First-principles data

| Compound | Space group | System | Theory | Remark | Result |
|---|---|---|---|---|---|
| the gas-phase dissociative ionization e⁻ + TiF4(CO) → TiF4⁺ + CO + 2 e⁻ | - | - | ωB97M-V//ωB97X-D3(BJ) | not checked against measurements | thermochemical threshold energy at 0 K 14.50 eV |
| O adatom on clean TaC(100) | - | coverage 0.78 per nm² | RPBE | a bond of the surface opens | shortest bond from adsorbate O to surface Ta 1.75 Å |
| TiN (titanium nitride) | #225 | in tension along [211], other stresses relaxed | r2SCAN meta-GGA | - | Young's modulus (at small strain) 484 GPa |
| adsorbate-free Mo (110) facet | - | surface Mo atom (bonded to 10 Mo, and to F and B of the adsorbate; 0.1 Å above the adsorbate-free surface's top heavy atom; one of 3 alike) beside intact adsorbed BF3, coverage 0.89 per nm² | r2SCAN on r2SCAN+rVV10 geometries | - | Bader charge of Mo (ground state) 0.20 e; Bader charge of Mo (with the core hole, counting its charge) -0.24 e; range of the initial-state Mo 3d5/2 shifts over the like atoms (highest less lowest) 0.15 eV |
| gas-phase reaction [Al(vinyl)Cl2]2 → 2 Al(vinyl)Cl2 | - | - | r2SCAN-D4//PBE0-D3(BJ) | not checked against measurements | dissociation enthalpy at 298 K 121.3 kJ/mol |
| adsorbed C<sub>2</sub>H<sub>2</sub> on Ir(111) | - | - | r2SCAN+rVV10//rev-vdW-DF2 | the same calculation in rev-vdW-DF2 missed its lab check | adsorption energy (negative if bound) -3.38 eV; formation energy (against CH4(g) and H2(g)) 1.53 eV |
| tetragonal (P42/nmc) phase of ZrO<sub>2</sub> doped with Ca on 3.12% of cation sites, with 1.56% of the O sites vacant for charge compensation | - | clamped to the polar phase's (111) plane at +3% biaxial strain, in its own lowest orientation, one quasi-random Zr31CaO63 cell | r2SCAN+rVV10 | the tetragonal cell is distorted, and is tetragonal only on average | density 5.786 g/cm³; effective polar phonon frequency 226 cm-1 |
| α-cristobalite SiO2(101) with 4.9 single silanols per nm² | - | N atom (in C3H9AlNO; bonded to 2 H and Al; accepting an H bond from O) of the adsorbed product of the step O-AlMe(OiPr)* + NH3 → O-Al(NH2)(OiPr)* + CH4 (earlier: AlMe2(OiPr) monomer binds at O-H and loses Me as CH4), coverage 0.61 per nm² | r2SCAN ΔSCF on r2SCAN+rVV10 geometries | not checked against measurements; the product may have lower forms | core-level N 1s binding-energy shift (relative to N bonded to 3 H in gaseous NH3) -1.51 eV; initial-state part of the N 1s shift (relative to N bonded to 3 H in gaseous NH3) 0.28 eV; final-state (screening) part of the N 1s shift (relative to N bonded to 3 H in gaseous NH3) -1.79 eV |
| Ti<sub>2</sub>AlN | #194 | H<sub>i</sub> defect, most stable site, H taken from H2 gas | r2SCAN+rVV10 on rescaled r2SCAN geometries | not checked against measurements | solution energy (without zero-point energy) -0.01 eV; solution energy (with zero-point energy from r2SCAN) 0.04 eV |
| gas-phase dissociative ionization e⁻ + InMe(NHMe) → In(NHMe)⁺ + CH3 + 2 e⁻ | - | - | PBE0-D3(BJ)//ωB97X-D3(BJ) | not checked against measurements | thermochemical threshold energy at 0 K 7.99 eV |
| one F atom replacing one O atom in amorphous In-Ga-Zn oxide (In:Ga:Zn atomic ratio 2:1:3) | - | at an O site originally bonded to Zn at 1.98 Å, Zn at 2.08 Å, In at 2.17 Å, In at 2.22 Å | HISS | a learned potential made the glass; not checked against measurements; one site in one model; in a larger cell the conduction band may take its electrons | transition level below conduction band (+1/-1) -1.01 eV |
| the gas-phase dissociation FeCl(CO)2 → Fe(CO)2 + Cl | - | - | PBE0-D3(BJ)//ωB97X-D3(BJ) | not checked against measurements; the double hybrid and the other functionals disagree; a ground state's spin is unsure | bond dissociation energy at 0 K 4.23 eV |
| the gas-phase reaction SiH2F2 → SiHF2 + H | - | - | a collision-limit estimate on r2SCAN-D4//PBE0-D3(BJ) with Lindemann falloff | not checked against measurements | log10 of an upper bound on the rate constant in s⁻¹ (300 °C, in 100 Pa of N2) -20.3 |
| amorphous mixed oxide of indium, gallium and zinc in the atomic proportions 5:1:3 | - | In atom (bonded to 5 O; 3.01 Å from the defect) at interstitial H (charge -1; as a hydroxyl; nearest metals Ga at 2.4 Å, In at 2.4 Å, In at 2.7 Å, Ga at 2.9 Å and In at 2.9 Å) | r2SCAN meta-GGA | not checked against measurements; a learned potential made the glass; the structure isn't a minimum in HSE06; metals trap two of the electrons, and in HSE06 such forms are almost never as stable as charge +1; includes a lasting rearrangement of the glass; without the cell's charged background, about 0.2 eV higher per unit of positive charge; with the core hole its sign may differ | initial-state In 1s binding-energy shift (relative to its element's mean in the defect-free film) 0.15 eV; initial-state In 1s binding-energy shift (relative to the same atom without the defect) 0.09 eV |
| CaF<sub>2</sub> (calcium fluoride) | #225 | Ti<sub>Ca</sub> defect | r2SCAN meta-GGA | the spin is unsure | unpaired electrons (charge +2) 0.0; unpaired electrons (charge +1) 1; unpaired electrons (charge 0) 2; unpaired electrons (charge -2) 2; local moment on the Ti atom (charge +1, in its PAW sphere) 0.94 μB; local moment on the Ti atom (charge 0, in its PAW sphere) 1.76 μB |
| GaN (gallium nitride) | #186 | wurtzite structure, in tension along [2-1-10], other stresses relaxed | r2SCAN meta-GGA | - | true tensile stress (at 27.5% tensile strain) 38.6 GPa |
| [Ge(C<sub>6</sub>H<sub>4</sub>O<sub>2</sub>)(OH)<sub>2</sub>(H<sub>2</sub>O)] (solvent: water) | - | trigonal bipyramidal, singlet, ligand bound by 2 phenolic O; ligand, in any protonation state: catecholate | ωB97M-V/SMD//B3LYP-D4 with no outer waters | - | lowest Wiberg bond order from Ge to the ligand's phenolic O 0.58; highest Wiberg bond order from Ge to the ligand's phenolic O 0.65; Wiberg bond order from Ge to hydroxide 0.76; Wiberg bond order from Ge to water 0.34 |
| bare Cu(111) | - | reaction HfI4 → HfI3* + I* at a full inhibitor layer of butanethiol (bound by BuSH → C4H9S* + ½ H2; 6.1 per nm²), less one molecule per cell,, 1.48 nm² cell, gas at 10 Pa | transition-state theory on r2SCAN+rVV10 | not checked against measurements; from a constrained structure, not a true saddle; includes a rearrangement of the surface; the inhibitors move aside, over an unknown barrier; the product can fall back, so it assumes a further step that takes 1 s; the top may be a constrained point on the way into the layer; with estimated vibrations | log10 of the net rate per site in s⁻¹, ignoring competing reactions (150 °C) -11.6; log10 of the net rate per site in s⁻¹, ignoring competing reactions (250 °C) -12.0; log10 of the net rate per site in s⁻¹, ignoring competing reactions (350 °C) -12.2 |
| acetic acid adsorbed on hydroxylated monoclinic HfO2(-111), with 2.3 terminal OH, 2.3 bridging OH and 2.3 H2O per nm² | - | coverage 0.76 per nm², intact | RPA+rSE@PBEsol//r2SCAN+rVV10 | not checked against measurements; at best metastable, as a reacted form is lower in r2SCAN+rVV10 | adsorption energy (negative if bound) -1.39 eV |
| hydroxylated bixbyite In<sub>2</sub>O<sub>3</sub>(111), OH_br density = 3.4 nm⁻² (br = bridging) | - | reaction O-H* + SnMe4 → O-SnMe3* + CH4 (first ligand exchange), 1.78 nm² cell | RPBE//r2SCAN+rVV10 | r2SCAN+rVV10 missed its lab check on barriers | activation barrier (from the adsorbed state) 1.49 eV; transition-state energy (relative to the separated reactants) 1.85 eV; reverse barrier (from the adsorbed products) 1.57 eV; overall barrier (largest rise from any state to a later one, desorption included) 1.85 eV |
| amorphous mixed oxide of indium, gallium and zinc in the atomic proportions 2:1:2 | - | In atom (bonded to 6 O at 2.13 to 2.26 Å), defect-free, quenched sample 3 | r2SCAN with semicore states | such values missed their lab check, which had only other elements; a learned potential made the glass | quadrupole coupling C_Q of ¹¹⁵In -204 MHz |
| amorphous In-Ga-Zn oxide (In:Ga:Zn = 4:2:3) | - | In atom (bonded to 5 O; 2.93 Å from the defect) at interstitial H (charge -1; as H on metal; nearest metals In at 1.8 Å, Zn at 1.8 Å, Ga at 2.8 Å, In at 2.9 Å and Zn at 3.0 Å) | HSE06 on r2SCAN geometries | such values missed their lab check, which had only other elements; a learned potential made the glass; usually not the lowest form at this charge | quadrupole coupling C_Q of ¹¹⁵In -323 MHz |
| a-Al<sub>2</sub>O<sub>3</sub> with F coverage of 7.2 nm⁻² | - | C atom (bonded to 3 H and Al; one of 2 alike) of intact adsorbed AlMe2Cl, coverage 0.90 per nm² | r2SCAN on r2SCAN+rVV10 geometries | one small patch, and a learned potential made the glass; the surface is metastable, as it has a lower form; a bond of the surface opens | Bader charge of C (ground state) -0.70 e; Bader charge of C (with the core hole, counting its charge) -1.38 e; adsorbate's gain of Bader electrons with the core hole (which overstates the charge transfer) 0.07 |
| AlEt3 adsorbed on bare β-Ga2O3(010) | - | coverage 0.73 per nm², intact | RPBE-D3//r2SCAN+rVV10 | not checked against measurements; partly dissociated, with a bond stretched by over 18%; counts from the monomer, though the vapour can be largely dimers; the surface is metastable, as it has a lower form; at best metastable, as a reacted form is lower in r2SCAN+rVV10 | adsorption energy (negative if bound) -2.47 eV |
| CuAu-I GaAlAs<sub>2</sub> | - | F<sub>As</sub> defect, an ordered alloy | r2SCAN meta-GGA | - | distance from the F atom to its nearest neighbour, Al (charge +2) 1.89 Å; displacement of the F atom from the lattice site (charge +2) 0.93 Å; distance from the F atom to its nearest neighbour, Al (charge 0) 1.87 Å; displacement of the F atom from the lattice site (charge 0) 1.29 Å; distance from the F atom to its nearest neighbour, Al (charge -2) 1.77 Å; displacement of the F atom from the lattice site (charge -2) 1.39 Å |
| C<sub>3</sub>H<sub>3</sub>N<sub>2</sub>⁻ dissolved in water | - | singlet; ligand, in any protonation state: imidazole | B3LYP-D4/C-PCM with 12 explicit outer waters | - | mean number of hydrogen bonds donated to the outer waters 0.0; mean number of hydrogen bonds accepted from the outer waters 4 |
| Sb-doped SnO<sub>2</sub> (P42/mnm, 3.12% of Sn sites substituted, 8.6×10²⁰ cm⁻³) | - | periodic array of neutral dopants, at the undoped r2SCAN lattice, no spin-orbit coupling | r2SCAN meta-GGA | the same calculation in HSE06 missed its lab check | calculated change in the band gap (undoped host with as many electrons in jellium) -0.005 eV; rise of the absorption edge (undoped host with as many electrons in jellium) 1.276 eV; optical effective mass (undoped host with as many electrons in jellium) 0.376 m_e; unscreened plasma energy (undoped host with as many electrons in jellium) 1.78 eV |
| polar orthorhombic (Pca21) HfO2 with Be on 3.12% of the cation sites and compensating vacancies on 1.56% of the O sites | - | (001) film at 0% biaxial strain, one quasi-random Hf31BeO63 cell, single domain, axis 1 the long one and 3 along the polarization as counted from fluorite | r2SCAN meta-GGA | not checked against measurements | elastic constant C44 91 GPa; elastic constant C55 81 GPa; elastic constant C66 124 GPa |
| amorphous mixed oxide of indium, gallium and zinc in the atomic proportions 1:2:1 | - | Ga atom (bonded to 4 O at 1.80 to 1.87 Å), defect-free, quenched sample 4 | HSE06 on r2SCAN geometries | such values missed their lab check; a learned potential made the glass | quadrupole coupling C_Q of ⁷¹Ga 12.1 MHz |
| substitutional Co at the Ru site of the Σ5 (310)[001] symmetric tilt grain boundary in CsCl-type RuAl | - | one solute atom per 0.84 nm² | RPBE | not checked against measurements; the host has moments that may be an artifact | Rice-Wang change in the work of separation per solute atom (negative if embrittling) (solute at its most stable site on either fracture surface) -0.50 eV |
| InGaZnO<sub>4</sub> with an amorphous structure | - | H atom (of a hydroxyl; nearest O at 0.974 and 2.32 Å; its O has Ga at 1.88 Å (which has 4 O), Zn at 2.09 Å (5 O), Zn at 2.25 Å (5 O)) at interstitial H (charge +1; as a hydroxyl; nearest metals Ga at 2.4 Å, Zn at 2.5 Å, Zn at 2.7 Å, Zn at 2.8 Å and Ga at 3.0 Å) | r2SCAN meta-GGA | such values missed their lab check, which had only other elements; a learned potential made the glass | quadrupole coupling C_Q of ²H 0.272 MHz; field-gradient asymmetry η 0.05 |
| the aqueous equilibrium [Ru(H2O)6]³⁺ + C2H8N2 ⇌ [Ru(C2H8N2)(H2O)4]³⁺ + 2 H2O | - | ligand, in any protonation state: ethylenediamine | ωB97M-V/SMD//B3LYP-D4 with no outer waters | this method missed its lab check; the method's mean absolute error on like measurements is 8.1 log units | log10 of the binding constant at 25 °C 28.7; standard Gibbs energy of reaction at 25 °C -163.9 kJ/mol |